Within RPBE//rev-vdW-DF2, Ta(CH₃)₃Cl₂(ads) on nitrogen-terminated ε-TaN(101̄1) (remark: the same calculation in rev-vdW-DF2 missed its lab check; some starts fell apart, so it may be short-lived) is found to have an adsorbate binding energy (negative = attractive) of -1.54 eV and a ΔE_f [Ta(s), CH₄(g), HCl(g), H₂(g) reference] of -0.48 eV.
Within HSE06-D3//r2SCAN+rVV10, Hf(OEt)4 adsorbed on Si(100)-(2×1), with one Cl on each dimer atom (coverage 0.42 per nm², intact) (remark: not checked against measurements; counts from the monomer, though the vapour can be largely dimers; at best metastable, as a reacted form is lower in r2SCAN+rVV10) is found to have an electronic adsorption energy ΔE_ads, exothermic negative of -0.67 eV.
adsorption system of SiCl₄ on hydroxylated HfO₂(001) (monoclinic phase), 7.6 bridging OH nm^-2 (coverage 0.95 per nm², intact) was studied in RPBE-D3//r2SCAN+rVV10 (remark: not checked against measurements), where its electronic adsorption energy ΔE_ads, exothermic negative equals -1.08 eV.
Within rev-vdW-DF2//r2SCAN+rVV10, Hf(NEtMe)4 adsorbed on dried amorphous SiO2, with strained, exposed Si and 1.4 free OH per nm² (coverage 0.69 per nm², intact) (remark: the same calculation in r2SCAN+rVV10 missed its lab check; one small patch, and a learned potential made the glass; the surface is metastable, as it has a lower form; at best metastable, as a reacted form is lower in r2SCAN+rVV10) is found to have an electronic adsorption energy ΔE_ads, exothermic negative of -1.63 eV.
SiH₃CH₂CHCH₂/CoSi₂(111) (Si-terminated) was studied in rev-vdW-DF2 (remark: this method missed its lab check), where its adsorbate binding energy (negative = attractive) equals -0.70 eV and its E_f [CH₄(g)/SiH₄(g)/H₂(g) reference] equals 2.34 eV.
Within RPBE//rev-vdW-DF2, BH₃ adsorbed on Mo(110) already carrying 10.7 O adatoms per square nanometre (1.12 nm² cell) (remark: the same calculation in rev-vdW-DF2 missed its lab check on clean surfaces; the layer has a lower arrangement that the search missed) is found to have an adsorbate binding energy (negative = attractive) of -1.47 eV and a change in adsorption energy relative to the clean surface (positive = weaker binding) of 0.97 eV.
atomic O adsorbed on bare diamond(100), with symmetric dimers (2×1) (coverage 0.99 per nm²) was studied in ωB97M-V//r2SCAN+rVV10 (remark: the same calculation in r2SCAN+rVV10 missed its lab check), where its electronic adsorption energy ΔE_ads, exothermic negative equals -4.92 eV and its adsorption energy relative to ½ O₂ equals -2.24 eV.
Mo(CO)6 adsorbed on a free monolayer of MoS2 (coverage 0.72 per nm², intact) was studied in HSE06-D3//r2SCAN+rVV10 (remark: not checked against measurements), where its electronic adsorption energy ΔE_ads, exothermic negative equals -0.58 eV.
N₂ on unpassivated NiAl(110) (coverage 1.08 per nm², intact) was studied in vdW-DF2 (remark: the same calculation in r2SCAN+rVV10 missed its lab check), where its electronic adsorption energy ΔE_ads, exothermic negative equals 0.09 eV.
Within rev-vdW-DF2//r2SCAN+rVV10, atomic Cl adsorbed on fluorinated rutile TiO2(110), with 5.2 terminal F and 5.2 bridging F per nm² (coverage 0.87 per nm²) (remark: not checked against measurements; a self-trapped state could be lower; the gap nearly closes, so it's sensitive to the cell and method; depends on the slab's thickness; the surface is metastable, as it has a lower form; a bond of the surface opens) is found to have an electronic adsorption energy ΔE_ads, exothermic negative of -0.80 eV and an adsorption energy relative to ½ Cl₂ of 0.62 eV.
Within RPBE-D3//r2SCAN+rVV10, tBuNH2 adsorbed on amorphous Al2O3 with 7.2 OH per nm² (coverage 0.90 per nm², intact) (remark: not checked against measurements; one small patch, and a learned potential made the glass; the surface is metastable, as it has a lower form) is found to have an electronic adsorption energy ΔE_ads, exothermic negative of -1.38 eV.
Within rev-vdW-DF2//r2SCAN+rVV10, atomic Cl adsorbed on amorphous Si3N4 with 4.3 NH2 and 4.3 NH per nm² (coverage 0.86 per nm²) (remark: not checked against measurements; one small patch, and a learned potential made the glass; the surface is metastable, as it has a lower form; a bond of the surface opens) is found to have an electronic adsorption energy ΔE_ads, exothermic negative of -2.42 eV and an adsorption energy relative to ½ Cl₂ of -1.00 eV.
Within RPBE//rev-vdW-DF2, H2O adsorbed on Ni(111) (remark: the same calculation in rev-vdW-DF2 missed its lab check) is found to have an adsorbate binding energy (negative = attractive) of -0.05 eV.
Cl_ad on the Al-terminated RuAl(100) slab already bearing 5.6 CH₃ adsorbates per nm² (1.07 nm² cell) was studied in rev-vdW-DF2 (remark: this method missed its lab check on clean surfaces), where its adsorbate binding energy (negative = attractive) equals -3.79 eV and its change in adsorption energy relative to the clean surface (positive = weaker binding) equals 0.42 eV.
Ru(EtCp)2 adsorbed on bare Co(0001) (coverage 0.68 per nm², intact) was studied in rev-vdW-DF2 (remark: the same calculation in r2SCAN+rVV10 missed its lab check), where its electronic adsorption energy ΔE_ads, exothermic negative equals -1.04 eV.
Within rev-vdW-DF2//r2SCAN+rVV10, benzaldehyde adsorbed on Si0.5Ge0.5(100)-(2×1), with one H on each dimer atom (coverage 0.82 per nm², intact) (remark: not checked against measurements; one random arrangement of the alloy; at best metastable, as a reacted form is lower in r2SCAN+rVV10) is found to have an electronic adsorption energy ΔE_ads, exothermic negative of -0.40 eV.